{"compound": "VW2GeSi5", "space_group": "I4mm", "system": "Mo substituting for V, 1 in 4", "method": "DFT-PBEsol", "substitutional energy [eV]": -0.09}
{"compound": "chalcopyrite MgSiAs2", "space_group": "I-42d", "system": "point defect Sb_Si, 1 out of 16", "method": "PET-OMAD-S+D3(BJ) (machine-learned potential)", "substitutional energy [eV]": 1.00}
{"compound": "CdSe", "space_group": "Fm-3m", "system": "S substituting for Se, 1 in 27", "method": "PET-OMAD-S+D3(BJ) (machine-learned potential)", "substitutional energy [eV]": -0.31}
{"compound": "InAl2BP4", "space_group": "R3m", "system": "point defect Si_Al (site 1 of 2), 1 out of 8", "method": "OFR2", "substitutional energy [eV]": 1.56}
{"compound": "V3Pd4", "space_group": "Cmmm", "system": "point defect Pt_Pd (15-fold site), 1 out of 16", "method": "DFT-HSE06", "remark": "doubtful: it includes the strain energy of another functional's geometry", "substitutional energy [eV]": -0.47}
{"compound": "delafossite CuAlO2", "space_group": "R-3m", "system": "point defect Ru_Al, 1 out of 7", "method": "SevenNet-0 (machine-learned potential)", "substitutional energy [eV]": 6.46}
{"compound": "beta-As2Te3", "space_group": "R-3m", "system": "Cr substituting for Te (3-fold site), 1 in 21", "method": "DFT-HSE06", "remark": "doubtful: it includes the strain energy of another functional's geometry", "substitutional energy [eV]": 0.40}
{"compound": "MgPd5Te", "space_group": "P4/mmm", "system": "I substituting for Te, 1 in 4", "method": "DFT-HSE06", "substitutional energy [eV]": 1.54}
{"compound": "B2 TiRu", "space_group": "Pm-3m", "system": "Mo substituting for Ti, 1 in 16", "method": "optPBE-vdW", "remark": "doubtful: it includes the strain energy of another functional's geometry", "substitutional energy [eV]": 2.03}
{"compound": "PtPdSi", "space_group": "P4/nmm", "system": "In substituting for Si, 1 in 8", "method": "r2SCAN+SOC", "substitutional energy [eV]": 0.39}
{"compound": "RbTlBr3", "space_group": "R-3", "system": "point defect Hg_Tl (site 1 of 2), 1 out of 6", "method": "DFT (LDA)", "remark": "doubtful: it includes the strain energy of another functional's geometry", "substitutional energy [eV]": 0.29}
{"compound": "Ru2Si", "space_group": "Pnma", "system": "point defect Mn_Si, 1 out of 8", "method": "DFT-PBEsol", "substitutional energy [eV]": 1.28}
{"compound": "SrGeO3", "space_group": "Pm-3m", "system": "Ta substituting for Sr, 1 in 8", "method": "DFT-r2SCAN", "substitutional energy [eV]": 3.87}
{"compound": "KClF2", "space_group": "R-3m", "system": "point defect Br_Cl, 1 out of 8", "method": "vdW-DF3-opt1", "remark": "doubtful: it includes the strain energy of another functional's geometry", "substitutional energy [eV]": -0.46}
{"compound": "orthorhombic ZnGeN2", "space_group": "Pna21", "system": "Sn substituting for Ge, 1 in 8", "method": "DFT-HSE06", "remark": "doubtful: it includes the strain energy of another functional's geometry", "substitutional energy [eV]": 1.40}
{"compound": "Mg2Cd3HgS6", "space_group": "Cm", "system": "point defect Bi_S (next to 3 Cd and 1 Mg), 1 out of 18", "method": "DFT-r2SCAN", "substitutional energy [eV]": 3.56}